Simulation summary

With PBEsol, we obtain for anti-site disordering in RuAl (Pm$\bar{3}$m, no. 221) (chemical long-range order 0.00 (1 ordered, 0 random), spin-polarized from a ferromagnetic start) (remark: a cell changed shape, which a film might not allow; it may no longer have this structure; relaxed without spin) a smallest nearest-neighbour separation between aluminum atoms of 2.47 Å, a minimum Al–Ru nearest-neighbor distance of 2.38 Å and a smallest nearest-neighbour separation between ruthenium atoms of 2.48 Å.